formula, space group, functional, result
tetragonal Zr₃NbPd₂, "P4/mmm, No. 123", r2SCAN, imaginary dielectric function ε2 (interband only) at 3 eV 11; imaginary dielectric function ε2 (interband only) at 5 eV 11
orthorhombic MgRh₄Ga₃, "Pmmm, No. 47", r2SCAN, Rh-4d N(EF) per eV per Rh atom 0.25; Ga-4s N(EF) per eV per Ga atom 0.014; Ga-4p N(EF) per eV per Ga atom 0.089
Sr2Pd4InSi3, P-4m2, r2SCAN, σ_abs/V for a small spherical nanoparticle in water at λ = 400–700 nm 36 μm²/μm³; σ_abs/V for a small spherical nanoparticle in water at λ = 700–1350 nm 5.1 μm²/μm³
Y2PdGa7, P4mm, r2SCAN, electric field gradient (EFG) Vzz at palladium nuclei -2.59 ×10²¹ V/m²; Pd quadrupolar asymmetry parameter ηQ 0.00; absolute value of the nuclear quadrupole coupling constant of palladium 41.3 MHz; maximum palladium nuclear quadrupole resonance (NQR) frequency 12.4 MHz
monoclinic C₁₄H₉ClN₂O₂, "P2₁, No. 4", HSE06, calculated direct band gap 3.88 eV; calculated band gap with SOC 3.82 eV
trigonal BiPtGaO₆, "P3̄1c, No. 163", r2SCAN, imaginary dielectric function ε2 (interband only) at 0.5 eV 1.2; imaginary dielectric function ε2 (interband only) at 0.75 eV 6.4; imaginary dielectric function ε2 (interband only) at 1 eV 7.4; imaginary dielectric function ε2 (interband only) at 1.25 eV 12; imaginary dielectric function ε2 (interband only) at 1.5 eV 9.5; imaginary dielectric function ε2 (interband only) at 2 eV 3.2
Ca3Mn2CmO8, P4mm, r2SCAN+U, nearest-neighbour Mn–O distance 1.89 Å; nearest-neighbour Ca–O distance 2.20 Å; dNN(Cm–O) 2.22 Å
orthorhombic BiRhTe, "Pmn2₁, No. 31", r2SCAN, nearest-neighbour Rh–Te distance 2.64 Å; nearest-neighbour Bi–Rh distance 2.71 Å
triclinic C₂₂H₄F₈O₂, "P1̄, No. 2", r2SCAN+rVV10, elastic stiffness constant C24 2.3 GPa; elastic stiffness constant C25 -3.9 GPa; elastic stiffness constant C26 -2.8 GPa; elastic stiffness constant C34 7.2 GPa; elastic stiffness constant C35 16.2 GPa; elastic stiffness constant C36 -1.7 GPa
trigonal CeY₂N₃, "P3̄m1, No. 164", r2SCAN, mean interband ε″ (800–2500 nm) 6.1
orthorhombic Y₃Zn₃Al₂, "Cmcm, No. 63", r2SCAN, Y 4d orbital occupancy per atom 2.3; EF-referenced center of mass of the occupied Y 4d partial DOS -1.73 eV; Zn 3d orbital occupancy per atom 9.9; EF-referenced center of mass of the occupied Zn 3d partial DOS -7.29 eV; Al 3p orbital occupancy per atom 2.9; EF-referenced center of mass of the occupied Al 3p partial DOS -2.30 eV
CuRuI6, C2/m, r2SCAN+U+rVV10, avg. Bader charge (Cu) 0.48 e; avg. Bader charge (Ru) 0.57 e; avg. Bader charge (I) -0.18 e